DFT results

Crystal; Space group; System; Theory; Result
MgW6O12; No. 148; (3-2-12)-oriented surface; r2SCAN; surface energy 1.62 J/m²
Ti16Ge8O47Te; P1; -; HSE06; formation energy per atom -2.60 eV atom⁻¹
Ga24IrB7N32; No. 1; -; r2SCAN; electronic part of the relative permittivity at the r²SCAN level 5.92
LaIrO3; Pnma; -; r2SCANh; V/N 12.6 Å³/atom
LaGaN2; No. 129; -; r2SCAN; formation energy per atom -0.96 eV atom⁻¹
Si3C2S2; No. 115; -; r2SCAN+rVV10; bulk modulus K 65 GPa
BaCdS2; Pnma; -; r2SCAN+rVV10; "theoretical density 4.95 g cm⁻³; E_hull (compound itself excluded from the hull) 12 meV atom⁻¹; crystal binding energy relative to isolated atoms 4.06 eV atom⁻¹"
ordered Rb0.5K0.5YTiSnO6; No. 4; -; r2SCAN+rVV10; "theoretical density 5.26 g cm⁻³; E_hull (compound itself excluded from the hull) 17 meV atom⁻¹; crystal binding energy relative to isolated atoms 5.99 eV atom⁻¹"